DFT results

| Crystal | System | Method | Remark | Harmonic vibrational frequency of the guest's highest mode with the glass atoms frozen [cm^-1] | Harmonic wavenumber ν̃ of the 2nd highest guest mode in a rigid glass matrix [cm^-1] | Harmonic vibrational frequency of the guest's 3rd highest mode with the glass atoms frozen [cm^-1] | 4th highest harmonic vibrational wavenumber of the guest in the rigid glass [cm^-1] | 5th highest harmonic vibrational wavenumber of the guest in the rigid glass [cm^-1] | 6th highest harmonic vibrational wavenumber of the guest in the rigid glass [cm^-1] |
|---|---|---|---|---|---|---|---|---|---|
| normal-density amorphous SiO2 generated by bond switching | one CO2 molecule, at one cell's lowest site, centred 2.97 Å from the nearest atom of the undisturbed glass, closest contact C to O 2.98 Å, at rest | r2SCAN+rVV10 | the glass is a bond-switching model | 2410 | 1350 | 650 | 640 | 130 | 70 |